First-principles data

r²SCAN run on CaLaPd2 (Pmc21) (remark: metallic, and in good metals electrons carry most of the heat) finished: B/G = 2.89, v_l = 3.73 km/s, shear wave velocity = 1.82 km/s, average sound speed v_avg = 2.04 km/s, θ_D = 210 K, κ_ph,min = 0.49 W m⁻¹ K⁻¹
r2SCAN+U+rVV10 run on monoclinic Tl3TiCl6 (P2_1/c) finished: volume per atom = 28.4 Å³ per atom
r²SCAN run on hexagonal Zr3Ti3GaSb2 (P-62m) finished: calculated electronic band gap = 0.00 eV
r²SCAN run on Mg2CoGa8 (P4/mmm) finished: absorptive part of the interband relative permittivity at 3 eV = 15, absorptive part of the interband relative permittivity at 5 eV = 4.1
r²SCAN run on cubic ScZrCo2 (Fm-3m) finished: C11 = 228 GPa, C12 = 69.6 GPa, C44 = 68.8 GPa
r²SCAN run on tetragonal La2PdAu3As4 (P-4m2) finished: CIELAB lightness = 77, redness (a*) = -1, CIELAB yellow-blue coordinate b* = 2, CIELAB chroma = 2
r²SCAN run on MnInTiSe3 (P21/m) finished: manganese 3d occupation number per atom = 5.4, band center ε_3d − E_VBM of occupied Mn states = -3.27 eV, indium 5s occupation number per atom = 1.8, band center ε_5s − E_VBM of occupied In states = -3.79 eV, indium 5p occupation number per atom = 1.0, titanium 3d occupation number per atom = 2.7
r²SCAN run on tetragonal Hf4MnSb2 (I4/mcm) finished: average Bader charge of Hf = 1.13 e, average Bader charge of Mn = -1.67 e, average Bader charge of Sb = -1.41 e